Simulation summary

When bis(ethylcyclopentadienyl)ruthenium adsorbed on a full inhibitor layer of acetic acid (bound by AcOH + OH* → C2H3O2* + H2O; 3.4 per nm²), less one molecule per cell, on amorphous SiO₂ surface bearing 4.1 OH groups per nm² (1.45 nm² cell) is calculated with transition-state theory on ωB97M-V//r²SCAN+rVV10 (remark: not checked against measurements; one patch of a glass that a learned potential made; the slab has a lower form; with estimated vibrations), the Arrhenius activation energy for molecular desorption (250 °C) is 0.74 eV, the log10 k_des (k_des in s⁻¹) for desorption of the intact molecule at 150 °C is 9.4, the log10 k_des (k_des in s⁻¹) for desorption of the intact molecule at 250 °C is 11.1 and the log10 k_des (k_des in s⁻¹) for desorption of the intact molecule at 350 °C is 12.2.